First-principles data

| Crystal | Space group | System | Method | Remark | Substitution energy [eV] |
|---|---|---|---|---|---|
| TaNb3As2P2 | P1 | Mo substituting for Nb (next to 2 As and 4 P), 1 in 9 | vdW-DF-cx | doubtful: it includes the strain energy of another functional's geometry | 0.89 |
| rhombohedral MnGa | R-3m, no. 166 | point defect Re_Mn (site 1 of 3), 1 in 13 | DFT (r2SCAN) | doubtful | 0.26 |